Computed values

With r²SCAN, we obtain for an In atom (bonded to 5 O; 2.82 Å from the defect) at interstitial H (charge -1; as H on metal; nearest metals In at 1.8 Å, Zn at 2.1 Å, In at 2.8 Å, Ga at 3.1 Å and Zn at 3.3 Å) in InGaZnO4 quenched into the amorphous state at 270 K ps⁻¹ (remark: such values missed their lab check, which had only other elements; a learned potential made the glass; usually not the lowest form at this charge; includes a lasting rearrangement of the glass) a ¹¹⁵In NMR quadrupolar coupling parameter C_Q of -146 MHz and an EFG tensor asymmetry of 0.29.